DFT results

one-shot HSE06 on r2SCAN+rVV10 orbitals and geometries predicts that an unsupported (111) nanosheet comprising 8 cationic layers of orthorhombic Pca21-ZrO2 (polar axis c, with 1 × (OH⁻ added on the positive face and H⁺ added on the negative face) per 46 Å² cell) (remark: not checked against measurements; sensitive to the arrangement of H) has an ionisation energy minus that of the adsorbate-free film (taken from the bulk valence band edge, mean of both sides) of -0.76 eV. one-shot HSE06 on r2SCAN+rVV10 orbitals and geometries gives a free-standing (112) film of 8 cation layers cut from tetragonal (P42/nmc) HfO2 (indexed on a 3.6 × 3.6 × 5.2 Å cell, with 2 H2O taken up on each face per 36 Å² cell) (remark: not checked against measurements; it may have no barrier to the lower form; sensitive to the arrangement of H; only metastable) an ionisation energy minus that of the adsorbate-free film (taken from the bulk valence band edge, mean of both sides) of 0.24 eV.